DFT results

Task: estimate the GFN1-xTB (tight binding) result for ordered Zr0.25Ti0.75O2 (space group Immm) (-1% biaxial strain parallel to (001)) (remark: doubtful).
Answer: average electron effective mass 2.02 mₑ

Q: What does r²SCAN+D3(BJ) give for BiSbSe3 (space group Cm)?
A: The average electron effective mass is 0.13 mₑ.

Q: What does PBE+D3(BJ) give for Ca4PSbO (space group I4mm) (+1.6% biaxial strain in the (001) plane, other dimensions held)?
A: The average electron effective mass is 0.24 mₑ.

Q: What does BLYP give for NaLaTi2O6 (space group I-42m)?
A: The average electron effective mass is 0.76 mₑ.

Q: What does PBE+D3(BJ) give for W2MoS4Se2 (space group P3m1) (remark: doubtful)?
A: The average electron effective mass is 0.56 mₑ.

Task: estimate the DFT-r2SCAN result for wurtzite silicon carbide.
Answer: average electron effective mass 0.35 mₑ
Experimentally, SiC (alpha, wurtzite, P63mc) has an electron mass of 0.6 m_e (300 K).

Task: estimate the vdW-DF result for lead zirconate (space group Amm2) (-3% biaxial strain parallel to (001)).
Answer: average electron effective mass 0.38 mₑ

Task: estimate the DFT-PBEsol result for Ba2YPaO6 (space group Fm-3m) (pressurized to 5 GPa) (remark: doubtful).
Answer: average electron effective mass 7.33 mₑ

Q: What does DFT-PBE give for rutile tin dioxide (space group P42/mnm) (+1% biaxial strain parallel to (001))?
A: The average electron effective mass is 0.16 mₑ.
In the lab, unstrained SnO2 (P42/mnm) shows an electron mass of 0.3 m_e (density-of-states).

Q: What does GLLB-SC give for GeSiN2O (space group Cc) (-1% strain applied along the [010] axis)?
A: The average electron effective mass is 0.44 mₑ.

Task: estimate the DFT-PBE result for GeSi2 (space group Cm) (uniaxial [010] strain of +1.6%, laterally clamped) (remark: doubtful).
Answer: average electron effective mass 0.25 mₑ

Task: estimate the DFT-PBE result for high-temperature lanthanum borate (-2% strain applied along the [001] axis).
Answer: average electron effective mass 2.79 mₑ